Q: What does PBEsol give for AgAuIn in F-43m?
A: The V/N is 21.5 Å³ per atom.

Task: estimate the r2SCAN result for NiTi2 in I4/mcm (lattice fixed to that of Hf2Ni) (remark: without LO-TO splitting).
Answer: maximum zone-center phonon frequency (no LO-TO splitting) 185 cm^-1

Q: What does AM05 give for Mn3V8W in P-4m2?
A: The density of electronic states g(E) within roughly 0.4 eV on either side of the Fermi level is 1.031 states/eV per atom, the spin polarization P close to the Fermi level is 20.41 % and the maximum local spin moment is 2.429 μB.

Task: estimate the HSE06+D3(BJ) result for ZrMo2Se8 in P-3m1.
Answer: ΔH_f -0.24 eV/atom

Task: estimate the PBEsol0 result for Hf2O9PbSr3 in P-3m1 (remark: without LO-TO splitting).
Answer: maximum zone-center phonon frequency (no LO-TO splitting) 873 cm^-1

Task: estimate the optB88-vdW result for Nb2TaZr in Fm-3m.
Answer: theoretical E_gap 0.00 eV

Task: estimate the BLYP result for Cl5GaK2 in I4mm.
Answer: V/N 33.7 Å³ per atom

Task: estimate the BEEF-vdW result for Ca3S4Sr in Cmmm.
Answer: K_0 52 GPa

Q: What does BEEF-vdW give for Au2BaCdZn in F222?
A: The density of electronic states g(E) within roughly 0.2 eV on either side of the Fermi level is 0.421 states/eV per atom.

Q: What does r2SCAN give for As5GeTa3 in C2?
A: The K_0 is 151 GPa.

Task: estimate the MACE-MPA-0 (machine-learned potential) result for Hg2MgS3 in Cc.
Answer: lowest zone-center optical phonon frequency (negative if imaginary) 26.55 cm^-1

Task: estimate the PET-MAD-S 1.6 (machine-learned potential) result for OsRuSb4 in P2/m.
Answer: lowest zone-center optical phonon frequency (negative if imaginary) 94.94 cm^-1

Q: What does r2SCAN+rVV10 give for Pd3PtS8 in P-3m1?
A: The density of electronic states g(E) within roughly 0.4 eV on either side of the Fermi level is 0.256 states/eV per atom.

Q: What does PBEsol+DMFT give for Ta3Ti2 in R-3m?
A: The maximum dynamically screened moment of a d shell in the paramagnetic state is 0.258 μB, the max. instantaneous d moment is 1.637 μB and the m*/m_band is 1.116.

Task: estimate the PET-MAD-S 1.6 (machine-learned potential) result for GeMg3Pt3 in R-3m.
Answer: shear modulus (VRH average) 22.63 GPa, Young's modulus (Voigt–Reuss–Hill average) 63.51 GPa, elastic stiffness constant C11 173.3 GPa, elastic stiffness constant C12 102.1 GPa, elastic stiffness constant C13 64.61 GPa and elastic stiffness constant C33 180.2 GPa

Q: What does MEAM (force field) give for L10 PtV (under biaxial strain of -2% in the (001) plane) (remark: without LO-TO splitting)?
A: The maximum zone-center phonon frequency (no LO-TO splitting) is 258 cm^-1.

Task: estimate the PBEsol result for AgCu3Ga2 in P3m1.
Answer: density of electronic states g(E) within roughly 0.2 eV on either side of the Fermi level 0.293 states/eV per atom, orientationally averaged unscreened plasma frequency 8.141 eV, in-plane Drude plasma frequency 8.298 eV, free-carrier plasma energy in the c direction 7.818 eV, directionally averaged resistivity–mean free path product 8.123 10⁻¹⁶ Ω m² and ρλ perpendicular to the c-axis 7.491 10⁻¹⁶ Ω m²

Task: estimate the rVV10 result for Hf3Se2 in I4/mmm.
Answer: density of electronic states g(E) within roughly 0.2 eV on either side of the Fermi level 0.333 states/eV per atom

Q: What does PBEsol give for In3Ni2 in P-3m1 (under uniaxial strain of -0.8% in the [11-20] direction)?
A: The lowest zone-center optical phonon frequency (negative if imaginary) is 111.2 cm^-1.

Task: estimate the HSE06 result for ZrPd2In in P63/mmc.
Answer: V/N 18.5 Å³ per atom

Q: What does r2SCAN+D3(BJ) give for FI5P3Rh3 in P31m?
A: The V/N is 24.3 Å³ per atom.

Q: What does HSE06 give for B2Fe2In in Cmmm?
A: The ΔH_f is 0.13 eV/atom.

Task: estimate the PET-OMat-S (machine-learned potential) result for CsKLi2Te2 in P4mm (remark: without LO-TO splitting).
Answer: maximum zone-center phonon frequency (no LO-TO splitting) 309 cm^-1

Q: What does r2SCAN give for LaY2O4I in P4/mmm?
A: The ΔH_f is -3.44 eV/atom.